With DFT (PBEsol), we obtain for HfVS4 (space group No. 7) a mean Hf–neighbor distance (7 nearest neighbors) of 2.567 Å.

Calculations on PbBi (110) (space group No. 123) (10.0 Å thick film) with DFT (PBEsol) yield a work function Φ of 3.7 eV.

Calculations on TiGe2SiO8 (space group No. 59) with DFT-LDA yield an electron effective mass of 1.04 m₀.

Measurements on bulk ZnS (zinc blende, F-43m) find a band gap of 3.7 eV. With HSE06@PBE, we obtain for zinc-blende ZnS (110) (space group No. 216) (13.3 Å thick film) a calculated minimum vertical band gap of 3.564 eV.

Calculations on a sheet of Pb3SnO4 (space group No. 25) (number of layers: 2) with r2SCAN meta-GGA (remark: doubtful) yield an E_vac − E_VBM of 5.0 eV.

With r²SCAN+rVV10, we obtain for the (110) surface of TiZrCN (space group P4/mmm) (4.5 Å film) (remark: doubtful) a work function Φ of 2.7 eV.

With DFT (PBEsol), we obtain for AuAlSn2 (space group No. 164) (remark: doubtful) a mean magnitude of the group velocity on the Fermi surface of 7.341 10⁵ m/s.

Calculations on Ni3Ga2Sb2 (001) (space group No. 12) (15.4 Å thick film) with DFT-LDA yield a work function Φ of 4.3 eV.

With DFT (PBEsol), we obtain for RuCoZnGe (space group No. 216) a cell volume per atom of 12 Å³ per atom.

With DFT (PBEsol), we obtain for Li4Cu2AgAl (11-20) (space group No. 166) (10.6 Å thick film) an average nearest-neighbour interatomic distance of 2.515 Å, a film thickness t from the outermost nuclear positions of 9.464 Å and a minimum atomic pair distance r_min of 2.361 Å.

With DFT (PBE), we obtain for ordered Sn0.25Si0.75 (space group No. 115) (remark: doubtful: it includes the strain energy of another functional's geometry) an enthalpy of mixing ΔH_mix with respect to pure I41/amd tin and I41/amd silicon of 216.2 meV per atom.

Calculations on indium (space group No. 229) with DFT (PBE) yield a D(E) averaged from about 0.4 eV below to about 0.4 eV above E_F of 0.450 states/eV per atom.